Simulation summary

formula, space group, system, functional, remark, result
alpha-aluminium oxide, -, "Ca_Al–Cuᵢ center, charge -1, spin 1/2, about C3 symmetry, nucleus: O with 3 Al at 1.78 to 1.85 Å and 1 Ca at 2.47 Å, 1.78 Å from the atom with the most spin, mean of 3 alike", r2SCAN on HSE06 geometries, this charge is never the stable one, ¹⁷O quadrupole coupling constant 2.82 MHz; N↑ − N↓ in the atom's Voronoi cell 0.020 electrons
monoclinic hafnium dioxide, -, "C_O–Si_Hf center, charge -1, spin 1/2, on the O site with 4 Hf at a mean 2.20 Å, about C1 symmetry, nucleus: O with 3 Hf at 2.03 to 2.14 Å, 3.06 Å from the atom with the most spin", r2SCAN on HSE06 geometries, this charge is never the stable one, ¹⁷O quadrupole coupling constant -0.71 MHz; N↑ − N↓ in the atom's Voronoi cell 0.029 electrons
ordered Hf₀.₅Zr₀.₅O₂, Pc, "Al_Hf–Si_Hf center, polar orthorhombic phase, Hf and Zr in alternate (001) planes, charge 0, spin 1/2, about C1 symmetry, nucleus: O with 1 Hf at 2.05 Å, 1 Al at 2.08 Å, 1 Zr at 2.17 Å and 1 O at 2.19 Å, 2.19 Å from the atom with the most spin", r2SCAN on HSE06 geometries, "a lower, rearranged state exists", ¹⁷O quadrupole coupling constant -3.51 MHz; N↑ − N↓ in the atom's Voronoi cell 0.290 electrons
monoclinic zirconium oxide, P2₁/c, "Tc_Zr defect, charge -1, spin 1, about C1 symmetry, nucleus: O with 1 Tc at 2.00 Å and 2 Zr at 2.06 to 2.10 Å, 2.0 Å from the atom with the most spin", r2SCAN on HSE06 geometries, -, ¹⁷O quadrupole coupling constant -2.36 MHz; N↑ − N↓ in the atom's Voronoi cell 0.075 electrons
bixbyite yttrium(III) oxide, -, "Oᵢ–Oᵢ center, charge +1, spin 1/2, about C1 symmetry, nucleus: O with 1 O at 1.32 Å and 3 Y at 2.33 to 2.64 Å, 1.32 Å from the atom with the most spin", r2SCAN on HSE06 geometries, -, ¹⁷O quadrupole coupling constant -15.1 MHz; N↑ − N↓ in the atom's Voronoi cell 0.345 electrons
rutile TiO2, P42/mnm, "Ag on Ti's site, charge 0, spin 1/2, about D2h symmetry, nucleus: O with 2 Ti at 1.92 to 2.01 Å and 1 Ag at 2.01 Å, 2.01 Å from the atom with the most spin, mean of 4 alike", r2SCAN on HSE06 geometries, this charge is never the stable one, ¹⁷O quadrupole coupling constant -8.04 MHz; N↑ − N↓ in the atom's Voronoi cell 0.036 electrons
rutile SnO2, P42/mnm, "Cr on Sn's site, charge +1, spin 1/2, about D2h symmetry, nucleus: O with 1 Cr at 1.90 Å and 2 Sn at 2.12 to 2.14 Å, 1.9 Å from the atom with the most spin, mean of 4 alike", r2SCAN on HSE06 geometries, the ground state is unsure, ¹⁷O quadrupole coupling constant 3.53 MHz; N↑ − N↓ in the atom's Voronoi cell -0.044 electrons
β-gallia, -, "F_O–Zn_Ga center, charge +1, spin 1/2, on the Ga site with 4 O at a mean 1.84 Å and the O site with 3 Ga at a mean 1.91 Å, about C1 symmetry, nucleus: O with 2 Ga at 1.90 to 2.03 Å and 1 Zn at 1.96 Å, with the most spin", r2SCAN on HSE06 geometries, -, ¹⁷O quadrupole coupling constant -6.80 MHz; N↑ − N↓ in the atom's Voronoi cell 0.590 electrons
hafnon (hafnium orthosilicate), -, "Ti_Hf defect, charge -1, spin 1/2, about D2d symmetry, nucleus: O with 1 Si at 1.63 Å and 2 Hf at 2.11 to 2.25 Å, 4.35 Å from the atom with the most spin, mean of 8 alike", HSE06, "the sign means little, as η is near 1", ¹⁷O quadrupole coupling constant -2.84 MHz; asymmetry parameter of the electric-field-gradient (EFG) tensor 0.93
hexagonal La2O3, P-3m1, "Al on La's site next to Y on La's site, charge +1, spin 1/2, about C1 symmetry, nucleus: O with 1 O at 2.47 Å, 1 Y at 2.47 Å and 4 La at 2.58 to 3.17 Å, with the most spin", r2SCAN on HSE06 geometries, "a lower, rearranged state exists", ¹⁷O quadrupole coupling constant -12.3 MHz; N↑ − N↓ in the atom's Voronoi cell 0.714 electrons
alpha-quartz silicon dioxide, -, "S_O–S_O center, charge +1, spin 1/2, about C2 symmetry, nucleus: O with 2 Si at 1.60 to 1.63 Å, 3.06 Å from the atom with the most spin, mean of 2 alike", r2SCAN on HSE06 geometries, -, ¹⁷O quadrupole coupling constant -4.96 MHz; N↑ − N↓ in the atom's Voronoi cell 0.008 electrons
alpha-quartz germanium oxide, P3₁21, "N_O–Y_Ge center, charge +1, spin 1/2, about C1 symmetry, nucleus: O with 1 N at 1.33 Å and 1 Ge at 1.84 Å, 1.33 Å from the atom with the most spin", r2SCAN on HSE06 geometries, "a lower, rearranged state exists", ¹⁷O quadrupole coupling constant -11.4 MHz; N↑ − N↓ in the atom's Voronoi cell 0.270 electrons